Calculated properties

## aluminum nitride (P63mc), non-dissociated basal ⟨a⟩ screw dislocation, Burgers vector 1/3⟨11-20⟩, line along ⟨11-20⟩, core structure: glide set, reconstructed with a double period, dipole array with cores 15 Å apart
dielectric-dependent r2SCAN hybrid on r2SCAN geometries results
remark: the same calculation in r2SCAN missed its lab check
core energy relative to the lowest-energy core structure in r2SCAN: 0.478 eV/Å

## silicon (Fd-3m), 90° Shockley partial dislocation, Burgers vector 1/6⟨112⟩, line along ⟨110⟩, glide plane (111), core structure: glide set, with the single-period reconstruction, dipole array with cores 19 Å apart
dielectric-dependent r2SCAN hybrid on r2SCAN geometries results
remark: the same calculation in r2SCAN missed its lab check
core energy relative to the lowest-energy core structure in r2SCAN: 0.059 eV/Å

## boron phosphide (F-43m), screw-oriented perfect dislocation, Burgers vector 1/2⟨110⟩, line along ⟨110⟩, core structure: shuffle set, in the middle of a six-membered ring, dipole array with cores 16 Å apart
DFT (r2SCAN) results
remark: this method missed its lab check; the lowest core is split in two, so its energy depends on the cell
core energy relative to the lowest-energy core structure in r2SCAN: 0.387 eV/Å

## carbon (Fd-3m), vacancy-type Frank partial dislocation, Burgers vector 1/3⟨111⟩, line along ⟨110⟩, fault plane (111), core structure: 5/7 ring, with every atom fourfold, dipole array with cores 11 Å apart
DFT (r2SCAN) results
remark: this method missed its lab check; the structures' cores lie at unlike spacings
core energy relative to the lowest-energy core structure in r2SCAN: 0.264 eV/Å

## cadmium telluride (F-43m), 30° Shockley partial dislocation, Burgers vector 1/6⟨112⟩, line along ⟨110⟩, glide plane (111), core structure: shuffle set, without the glide set's core column, dipole array with cores 21 Å apart
dielectric-dependent r2SCAN hybrid on r2SCAN geometries results
remark: the same calculation in r2SCAN missed its lab check; the cell has little or no gap, so it may not be converged
relative core energy ΔE_core (vs the r2SCAN ground-state core, mean of Cd and Te cores): 0.262 eV/Å

## boron nitride (F-43m), 30° Shockley partial dislocation, Burgers vector 1/6⟨112⟩, line along ⟨110⟩, glide plane (111), core structure: shuffle set, without the glide set's core column, dipole array with cores 12 Å apart
dielectric-dependent r2SCAN hybrid on r2SCAN geometries results
remark: the same calculation in r2SCAN missed its lab check
relative core energy ΔE_core (vs the r2SCAN ground-state core, mean of B and N cores): 0.987 eV/Å

## GaP (F-43m), 90° Shockley partial, Burgers vector 1/6⟨112⟩, line along ⟨110⟩, glide plane (111), core structure: glide set, with the single-period reconstruction, dipole array with cores 19 Å apart
DFT (r2SCAN) results
remark: this method missed its lab check; the cell has little or no gap, so it may not be converged
relative core energy ΔE_core (vs the r2SCAN ground-state core, mean of Ga and P cores): 0.051 eV/Å

## indium nitride (P63mc), threading edge dislocation (TED), Burgers vector 1/3⟨11-20⟩, line along [0001], glide plane (1-100), core structure: 4 ring, dipole array with cores 20 Å apart
HSE06 on r2SCAN geometries results
remark: the same calculation in r2SCAN missed its lab check; the cell has little or no gap, so it may not be converged
core energy relative to the lowest-energy core structure in r2SCAN: 0.066 eV/Å